Computed values

When CH3OH* dissociation to CH3O* and H* on the Ru(10-15) surface with 1.8 preadsorbed EtCp ligands per nm² (1.69 nm² of surface per periodic cell) is calculated with rev-vdW-DF2 (remark: this method missed its lab check on clean surfaces' barriers), the intrinsic activation energy of the surface step, from the adsorbed reactant is 0.49 eV and the reverse activation energy relative to the separately adsorbed products is 1.53 eV.
We ran rev-vdW-DF2 on the reaction Si2H6* → 2 SiH3* on Mo(110) precovered with 3.6 Br per nm² (1.12 nm² cell) (remark: this method missed its lab check on clean surfaces' barriers; an adsorbate has partly split; it may split as it lands; the barrier may be far too high, as the path may not begin at the reactant's lowest pose; only an estimate, as no saddle converged) and found that its intrinsic activation energy of the surface step, from the adsorbed reactant is 0.42 eV.